Ru(CH3CH(CH2)CH3)F4 adsorbed on Al/Ru-terminated RuAl(110) / rev-vdW-DF2 (remark: this method missed its lab check; some starts fell apart, so it may be short-lived) / formation energy (against Ru(s), CH4(g), HF(g) and H2(g)) 1.19 eV